At the scalar-relativistic MP2 level, a neutral O atom interacting with a second neutral O atom in vacuum (lowest electronic state found, head-on collision, vs. center-of-mass energy) (remark: not checked against measurements; the basis may hold a barely bound electron too tightly) shows a distance of closest approach (at 30 eV) of 0.724 Å.

According to LAK on r2SCAN geometries, an O atom (neighbours Zn at 2.08 Å (which has 4 O), Zn at 2.14 Å (4 O), In at 2.14 Å (5 O), Zn at 2.18 Å (5 O), In at 2.21 Å (4 O); 2.56 Å from the defect) at an O vacancy holding one H (charge +1; as H on metal; the missing O was bonded to 2 In and 2 Zn; nearest metals Zn at 1.8 Å, In at 2.2 Å, In at 2.4 Å, Zn at 2.6 Å and Zn at 3.0 Å) in In-Zn-O in the amorphous phase (In:Zn at. ratio 1:3) (remark: such values missed their lab check; a learned potential made the glass) has a quadrupole coupling C_Q of ¹⁷O of 1.15 MHz and a field-gradient asymmetry η of 0.55.